First-principles data

bare Ta(110) surface, reaction RuCp2 → Ru(C5H5)* + C5H5* (dissociative adsorption), 1.23 nm² cell; transition-state theory on rev-vdW-DF2//r2SCAN+rVV10 (remark: r2SCAN+rVV10 missed its lab check on barriers; a higher saddle may lie on the way; the saddle covers only a later part of the step); lg(k/s⁻¹), intermediate → TS, at 100 °C 8.1; lg(k/s⁻¹), intermediate → TS, at 200 °C 9.2; lg(k/s⁻¹), intermediate → TS, at 300 °C 9.9; lg(k/s⁻¹), intermediate → TS, at 400 °C 10.4
α-cristobalite SiO2(101) with 4.9 single silanols per nm², reaction Y-O-H* + HfCl4 → Y-O-HfCl3* + HCl (next cycle's ligand exchange; following O-H* + YCp3 → O-Y(C5H5)2* + CpH and then O-Y(C5H5)2* + H2O → O-Y(C5H5)(OH)* + CpH and then O-Y(C5H5)(OH)* + H2O → O-Y(OH)2* + CpH; the grafted Y is bonded to three O and one OH of the surface), 1.63 nm² cell; r2SCAN+rVV10 (remark: this method missed its lab check on barriers; a surface group had already gained or lost an atom, unlike in the equation; no saddle was found; the starting fragment isn't quite the equation's); activation energy from the adsorbed state 1.96 eV
RuAl (space group Pm-3m), Fe on Al's site; optB86b-vdW on r2SCAN geometries (remark: not checked against measurements); Fe impurity formation energy, referenced to bulk Fe and bulk Al 1.34 eV
a free-standing (0001) film of 6 cation layers cut from wurtzite (P63mc) AlN, 2×2 cell, with 3 × (NH2⁻ added on the positive face and H⁺ added on the negative face) per 33 Å² cell; HSE06 on r2SCAN+rVV10 geometries (remark: not checked against measurements); surface energy σ (mean of both faces, relative to the crystal and free NH3 at 0 K) 0.61 J/m2; ΔE vs. bulk WZ (P63mc) + free NH$_{3}$ at 0 K 106.4 meV per cation
amorphous MgSiO3, reaction Si-O + NH3 → Si-NH2 + H-O of one molecule with one Si-O bond, at one 1.62 Å bond picked as typical, with the attacked Si bonded to 4 O, and the leaving O to 1 Si and 3 Mg at angles of 80°, 128° and 139° to the bond, in the product; r2SCAN+rVV10 (remark: a learned potential made the glass; other bonds change too); net Bader charge of the silicon atom under attack 3.20 e; net atomic charge of the leaving O from Bader analysis -1.42 e; partial charge (Bader) on the molecule's N -1.76 e; net atomic charge of the transferred H from Bader analysis 0.59 e
3C-SiC:Ge (F-43m, [Ge] = 1.8×10²¹ cm⁻³, 3.7% of C sites), periodic array of neutral dopants, at the undoped r2SCAN lattice, no spin-orbit coupling; LAK on r2SCAN geometries (remark: not checked against measurements; the valence band edge is ill-defined); calculated VBM-referenced mean energy of the in-gap impurity band (IB) 0.50 eV; calculated lower edge of the impurity band (IB) in the bandgap relative to E$_{V}$ 0.13 eV; calculated top of the impurity band in the band gap, measured from the valence band maximum 0.84 eV; degree of filling of the impurity band in the forbidden gap 100 %; in-gap IB weight on Ge 27 %; contribution from the neighbours of Ge to the impurity band in the band gap 20 %
Al in place of one Si atom in the top plane of the Mo/Si-terminated tetragonal MoSi2(110) surface; rev-vdW-DF2; height of Al relative to the top atomic plane of the clean surface 0.13 Å; distance of Al from the ideal lattice position 0.13 Å; Al–Si nearest-neighbour distance 2.54 Å; Al–Mo nearest-neighbour distance 2.71 Å; q$_{Bader}$(Al) 1.49 e; largest shift in a host atom's position 0.08 Å
Cu–Sb pair (neutral atoms, isolated), lowest electronic state found, the interaction energy over the bare nuclei's repulsion; scalar-relativistic r2SCAN (remark: not checked against measurements); screening function Φ(R = 0.3 Å) 0.128; screening function Φ(R = 0.35 Å) 0.101; screening function Φ(R = 0.4 Å) 0.0806; screening function Φ(R = 0.45 Å) 0.0648; screening function Φ(R = 0.5 Å) 0.0513; screening function Φ(R = 0.6 Å) 0.0330
am-InGaZnO$_{4}$, O atom (of a hydroxyl; neighbours Ga at 1.96 Å (which has 5 O), Zn at 2.15 Å (5 O), In at 2.63 Å (4 O); H at 0.965 Å; 0.97 Å from the defect) at interstitial H (charge -1; as a hydroxyl; nearest metals Ga at 2.5 Å, Zn at 2.7 Å, In at 3.0 Å, In at 3.2 Å and Zn at 3.6 Å); r²SCAN (remark: not checked against measurements; a learned potential made the glass; metals trap two of the electrons, and in HSE06 such forms are almost never as stable as charge +1; includes a lasting rearrangement of the glass; without the cell's charged background, about 0.2 eV higher per unit of positive charge; with the core hole its sign may differ); O 1s binding energy shift in the initial-state approximation, relative to the O mean in the pristine film 0.88 eV; change in the atom's initial-state O 1s binding energy on introducing the defect 1.04 eV
amorphous In-Ga oxide (In:Ga = 1:2), O atom (bonded to 1 In and 2 Ga; 3.87 Å from the defect) at an O vacancy (charge +2; the missing O was bonded to 4 Ga; nearest metals Ga at 2.1 Å, Ga at 2.1 Å, Ga at 2.1 Å, Ga at 2.2 Å and Ga at 3.3 Å); r²SCAN (remark: not checked against measurements; a learned potential made the glass; without the cell's charged background, about 0.2 eV higher per unit of positive charge; with the core hole its sign may differ); O 1s binding energy shift in the initial-state approximation, relative to the O mean in the pristine film 0.57 eV; change in the atom's initial-state O 1s binding energy on introducing the defect 0.73 eV
β-Si3N4(0001) with 6.0 NH2 and 6.0 NH per nm², etch step (*N)2SiF2 + HCOOH(g) → (*N)SiF2(OCHO) + *NH (HCOOH breaking the Si-N back bond; once the site has reacted with 1 HF; the site also has a dative bond to *NH2), 1.50 nm² cell; r2SCAN+rVV10 (remark: other bonds change too); Δμ$_{⊥}$ per cell (initial surface → adsorbed products, outward positive) -0.13 e Å
Ruddlesden–Popper (RP) compound Ba$_{2}$ZrO$_{4}$, (001) film at 0% biaxial strain, space group P42/ncm; LDA (remark: not checked against measurements; functionals give different space groups); calculated bandgap energy 2.99 eV
Al-N bond breaking by OH⁻(aq) in AlN modeled as an Al(OH)$_{2}$(H$_{2}$O)-NHAl(OH)$_{2}$(H$_{2}$O) cluster, 3 further explicit waters, etchant at 1 mol/L, hydrolysis; ωB97M-V/SMD//B3LYP-D4 (remark: this method missed its lab check; the metal has fewer neighbors than in many solids, so may react far more easily than its film; the metal may hold too few waters; ωB97M-V's barriers on metals are below measured ones; forms with a further bridge, which can be much lower, were left out); overall free-energy barrier ΔG‡ (25 °C, largest climb from the reactants or any earlier minimum) 49.5 kJ/mol; log10 of the Eyring rate constant per bond (s⁻¹) at 25 °C and 1 M etchant 4.1
B on S's site in free-standing monolayer 1T-SnS2; dielectric-dependent range-separated hybrid r2SCAN (remark: the same atoms are lower as another defect; one charge is never the lowest in HSE06 (negative U); such values missed their lab check); (+1/0) defect level above the top of the valence band 2.65 eV; (+1/0) defect level below the bottom of the conduction band 0.93 eV; (+1/0) charge transition level relative to the vacuum level -5.37 eV; (0/-1) defect level above the top of the valence band 1.50 eV; (0/-1) defect level below the bottom of the conduction band 2.08 eV; (0/-1) charge transition level relative to the vacuum level -6.52 eV
clean CoSi$_{2}$(111) surface with Si–Co–Si trilayer termination, Cl atom (bonded to Ti; Cl-Ti 2.24 Å) of intact adsorbed TiCl4, coverage 0.91 per nm²; RPBE ΔSCF on r2SCAN+rVV10 geometries (remark: not checked against measurements; at best metastable, as a reacted form is lower); chemical shift of the chlorine 2p3/2 binding energy relative to chlorine bonded to titanium in TiCl$_{4}$ vapour, corrected by adding the work function of the adsorbate-free surface -2.94 eV
the gas-phase reaction Al(N(CH3)2)2(Me-amd) → Al(CH3NC(CH2)NCH3)(N(CH3)2) + HN(CH3)2, Me-amd: N,N'-dimethylacetamidinate; rev-vdW-DF2//PBE0-D3(BJ) (remark: the same calculation in ωB97M-V missed its lab check on main-group barriers; the saddle lies below the separated products); ΔH‡ at 298 K for one step 149.2 kJ/mol
monoclinic hafnium oxide (space group P2$_{1}$/c), interstitial Co, net spin 2 μB at charge +1 and 1 μB at charge 0, in a metastable form at charge 0; DD-r2SCAN (remark: a lower electronic state was found; the carrier changes its orbital on the way; from an extrapolated curve; such barriers missed their lab check, and real ones can be far lower); E$_{b}$,n (classical, CC diagram, q = +1 before capture) 0.00 eV
amorphous indium zinc oxide with an atomic In:Zn ratio of 1:5, Zn atom (bonded to 4 O; 3.73 Å from the defect) at an O vacancy holding two H (charge 0; as two H on metals; the missing O was bonded to 3 In; nearest metals In at 2.0 Å, In at 2.3 Å, In at 2.8 Å, Zn at 3.5 Å and Zn at 3.6 Å); r²SCAN (remark: not checked against measurements; a learned potential made the glass; with the core hole its sign may differ); Zn 1s binding energy shift in the initial-state approximation, relative to the Zn mean in the pristine film 0.34 eV; change in the atom's initial-state Zn 1s binding energy on introducing the defect 0.13 eV
amorphous In-Ga-Zn oxide (In:Ga:Zn = 5:1:3), O atom (of a hydroxyl; neighbours Zn at 2.03 Å (which has 4 O), Zn at 2.08 Å (4 O), In at 2.28 Å (6 O); H at 0.996 Å; 1.0 Å from the defect) at interstitial H (charge +1; as a hydroxyl; nearest metals Zn at 2.3 Å, Zn at 2.6 Å, In at 2.6 Å, In at 2.6 Å and Ga at 2.8 Å); r2SCAN with a full core hole (remark: such values missed their lab check; a learned potential made the glass); change in oxygen K-edge X-ray absorption onset energy from that of the same atom without the defect 2.25 eV; shift in the center of gravity of the O K-edge absorption relative to the same atom without the defect 1.13 eV
fragmentation of adsorbed Ta(CH$_{3}$O)$_{5}$ into Ta(CH$_{3}$O)$_{4}$ and CH$_{3}$O adspecies on Si-terminated TaSi$_{2}$(10$\bar{1}$2); rev-vdW-DF2 (remark: this method missed its lab check); forward barrier E$_{a}$,fwd, referenced to the adsorbed reactant 0.01 eV; TS energy vs. gas-phase reactant -1.73 eV
the aqueous equilibrium [ScF3(H2O)3] + F⁻ ⇌ [ScF4(H2O)2]⁻ + H2O; LC-ωPBE-D3(BJ)/SMD//B3LYP-D4 with no outer waters (remark: the same calculation in ωB97M-V/SMD missed its lab check; the method's mean absolute error on like measurements is 8.8 log units); common logarithm of the equilibrium binding constant at 25 °C 14.0
the gas-phase reaction AlMe2(hmds) → AlMe2 + hmds, hmds: bis(trimethylsilyl)amido; a collision-limit estimate on ωB97M-V//PBE0-D3(BJ) (remark: not checked against measurements); upper bound on log10(k∞/s⁻¹) at 200 °C -32.7; upper bound on log10(k∞/s⁻¹) at 300 °C -23.5; upper bound on log10(k∞/s⁻¹) at 400 °C -17.0
O vacancy near the o-Hf$_{0.5}$Zr$_{0.5}$O$_{2}$(100)/a-SiO$_{2}$ interface, 0.3 Å into the orthorhombic Hf0.5Zr0.5O2 from interface 1, total charge 0, reaction: the O vacancy + H2 → 2 H on its cations; RPBE + transition-state theory with a kT/h prefactor (remark: one path at one site in one model; the bonds that change differ from those named; not checked against measurements); log10(k$_{reverse}$ [s⁻¹]) at 125 °C, incl. ZPE -6.8; log10(k$_{reverse}$ [s⁻¹]) at 400 °C, incl. ZPE 1.5
elementary step CCHCH(O)CC* + * → CCCHO* + CHC* on Ru(10$\bar{1}$5); optB88-vdW//rev-vdW-DF2 (remark: the same calculation in rev-vdW-DF2 missed its lab check); forward barrier E$_{a}$,fwd, referenced to the adsorbed reactant 0.92 eV